Computed values

We ran the Bethe-Salpeter equation for an X-ray absorption spectrum (on r2SCAN's bands) on Ca₂Cu₂HfS₅ (C2/m) (remark: at one of S's 3 sites) and found that its Bethe–Salpeter S 1s photoabsorption cross section at the lowest-energy peak is 0.11 Mb.
We ran the Bethe-Salpeter equation for an X-ray absorption spectrum (on r2SCAN's bands) on Ga₂TeS₂ (I4₁md) and found that its Bethe–Salpeter S 1s photoabsorption cross section at the lowest-energy peak is 0.39 Mb.